a-In-Zn-O (cation ratio In:Zn = 2:1), In atom (bonded to 5 O and 1 H; to 6 O without the defect; 2.08 Å from the defect) at an O vacancy holding one H (charge +1; as H on metal; the missing O was bonded to 3 In and 1 Zn; nearest metals In at 2.0 Å, Zn at 2.2 Å, In at 2.2 Å, In at 2.7 Å and Zn at 3.3 Å) | r2SCAN meta-GGA (remark: such values missed their lab check, which had only other elements; a learned potential made the glass) | quadrupole coupling C_Q of ¹¹⁵In: 147 MHz | field-gradient asymmetry η: 0.39
amorphous In2O3, In atom (with a share of the trapped electrons; neighbours O at 2.11, 2.24, 2.36 and 2.37 Å; nearest metal In at 2.82 Å; 2.71 Å from the defect) at interstitial H (charge -1; as a hydroxyl; nearest metals In at 2.5 Å, In at 2.6 Å, In at 2.7 Å, In at 2.8 Å and In at 2.9 Å) | HSE06 on r2SCAN geometries (remark: such values missed their lab check, which had only other elements; a learned potential made the glass; it may ionize in a larger cell; metals trap two of the electrons, and in HSE06 such forms are almost never as stable as charge +1; includes a lasting rearrangement of the glass) | quadrupole coupling C_Q of ¹¹⁵In: -301 MHz | field-gradient asymmetry η: 0.32
a-In-Ga-O (cation ratio In:Ga = 2:1), In atom (bonded to 5 O at 2.06 to 2.18 Å), defect-free, quenched sample 6 | HSE06 on r2SCAN geometries (remark: such values missed their lab check, which had only other elements; a learned potential made the glass) | quadrupole coupling C_Q of ¹¹⁵In: -184 MHz
amorphous mixed oxide of indium, gallium and zinc in the atomic proportions 10:1:1, In atom (bonded to 5 O at 2.07 to 2.27 Å), defect-free, quenched sample 6 | HSE06 on r2SCAN geometries (remark: such values missed their lab check, which had only other elements; a learned potential made the glass; the sign means little, as η is near 1) | quadrupole coupling C_Q of ¹¹⁵In: -93 MHz
a-In-Zn-O (cation ratio In:Zn = 5:1), In atom (bonded to 6 O; 3.39 Å from the defect) at interstitial H (charge -1; as H on metal; nearest metals In at 1.8 Å, In at 1.9 Å, In at 2.1 Å, Zn at 3.1 Å and In at 3.4 Å) | r2SCAN meta-GGA (remark: such values missed their lab check, which had only other elements; a learned potential made the glass; the structure isn't a minimum in HSE06; usually not the lowest form at this charge) | quadrupole coupling C_Q of ¹¹⁵In: 177 MHz | field-gradient asymmetry η: 0.75
amorphous mixed oxide of indium, gallium and zinc in the atomic proportions 2:1:3, In atom (with a share of the trapped electrons; neighbours O at 2.09, 2.13, 2.30 and 2.39 Å; nearest metal Zn at 2.49 Å; 4.04 Å from the defect) at interstitial H (charge -1; as a hydroxyl; nearest metals In at 2.3 Å, In at 2.5 Å, Zn at 2.5 Å, Zn at 2.6 Å and Zn at 2.7 Å) | LAK on r2SCAN geometries (remark: such values missed their lab check, which had only other elements; a learned potential made the glass; metals trap two of the electrons, and in HSE06 such forms are almost never as stable as charge +1) | quadrupole coupling C_Q of ¹¹⁵In: -482 MHz | field-gradient asymmetry η: 0.13
a-In-Ga-O (cation ratio In:Ga = 3:1), In atom (bonded to 6 O; 3.59 Å from the defect) at interstitial H (charge -1; as H on metal; nearest metals Ga at 1.7 Å, In at 2.0 Å, Ga at 2.6 Å, In at 3.6 Å and Ga at 3.7 Å) | LAK on r2SCAN geometries (remark: such values missed their lab check, which had only other elements; a learned potential made the glass; usually not the lowest form at this charge) | quadrupole coupling C_Q of ¹¹⁵In: -206 MHz
a-In-Ga-O (cation ratio In:Ga = 1:1), In atom (bonded to 5 O; 2.80 Å from the defect) at interstitial H (charge -1; as H on metal; nearest metals In at 1.7 Å, Ga at 2.7 Å, In at 2.8 Å, Ga at 2.8 Å and Ga at 3.4 Å) | HSE06 on r2SCAN geometries (remark: such values missed their lab check, which had only other elements; a learned potential made the glass; usually not the lowest form at this charge) | quadrupole coupling C_Q of ¹¹⁵In: 168 MHz
amorphous In-Ga oxide (In:Ga = 1:5), In atom (bonded to 6 O; 3.53 Å from the defect) at an O vacancy (charge 0; the missing O was bonded to 3 Ga; nearest metals Ga at 1.4 Å, Ga at 1.8 Å, Ga at 2.2 Å, Ga at 3.4 Å and Ga at 3.4 Å) | LAK on r2SCAN geometries (remark: such values missed their lab check, which had only other elements; a learned potential made the glass) | quadrupole coupling C_Q of ¹¹⁵In: 236 MHz
a-In-Ga-O (cation ratio In:Ga = 1:2), In atom (bonded to 6 O; to 5 O without the defect; 3.29 Å from the defect) at interstitial H (charge -1; as a hydroxyl; nearest metals Ga at 2.3 Å, Ga at 2.4 Å, Ga at 2.6 Å, Ga at 3.0 Å and In at 3.3 Å) | LAK on r2SCAN geometries (remark: such values missed their lab check, which had only other elements; a learned potential made the glass; metals trap two of the electrons, and in HSE06 such forms are almost never as stable as charge +1) | quadrupole coupling C_Q of ¹¹⁵In: -212 MHz
amorphous mixed oxide of indium, gallium and zinc in the atomic proportions 2:3:1, In atom (bonded to 5 O; to 6 O without the defect; 2.33 Å from the defect) at an O vacancy (charge 0; the missing O was bonded to 1 In and 2 Ga; nearest metals Ga at 1.6 Å, Ga at 1.6 Å, In at 2.3 Å, Ga at 3.5 Å and Ga at 3.8 Å) | r2SCAN meta-GGA (remark: such values missed their lab check, which had only other elements; a learned potential made the glass; the sign means little, as η is near 1) | quadrupole coupling C_Q of ¹¹⁵In: 147 MHz | field-gradient asymmetry η: 0.93
low-density a-InGaZnO4 (ρ = 4.75 g/cm³), In atom (neighbours O at 2.09, 2.09, 2.25 and 2.34 Å; H at 1.74 Å; nearest metal Zn at 3.03 Å; 1.74 Å from the defect) at two interstitial H from a split H2 (charge 0; as one H on metal and a hydroxyl; the metals nearest to either H are In at 1.7 Å, Zn at 2.4 Å, Zn at 2.4 Å, In at 2.8 Å and Zn at 3.4 Å) | r2SCAN meta-GGA (remark: such values missed their lab check, which had only other elements; a learned potential made the glass; the structure isn't a minimum in HSE06) | quadrupole coupling C_Q of ¹¹⁵In: -368 MHz | field-gradient asymmetry η: 0.69
amorphous mixed oxide of indium, gallium and zinc in the atomic proportions 3:2:1, In atom (bonded to 6 O; 2.56 Å from the defect) at interstitial H (charge -1; as a hydroxyl; nearest metals In at 2.6 Å, In at 2.6 Å, Ga at 2.7 Å, In at 2.7 Å and Ga at 3.0 Å) | HSE06 on r2SCAN geometries (remark: such values missed their lab check, which had only other elements; a learned potential made the glass; it may ionize in a larger cell; metals trap two of the electrons, and in HSE06 such forms are almost never as stable as charge +1) | quadrupole coupling C_Q of ¹¹⁵In: -146 MHz
amorphous mixed oxide of indium, gallium and zinc in the atomic proportions 3:1:1, In atom (bonded to 6 O; to 5 O without the defect; 3.85 Å from the defect) at interstitial H (charge +1; as a hydroxyl; nearest metals In at 2.3 Å, In at 2.6 Å, In at 2.7 Å, In at 2.9 Å and In at 3.3 Å) | HSE06 on r2SCAN geometries (remark: such values missed their lab check, which had only other elements; a learned potential made the glass; includes a lasting rearrangement of the glass) | quadrupole coupling C_Q of ¹¹⁵In: -208 MHz